DFT-PBEsol predicts that NaLaHfTiO6 (F-43m) has a me* of 0.60 m_e.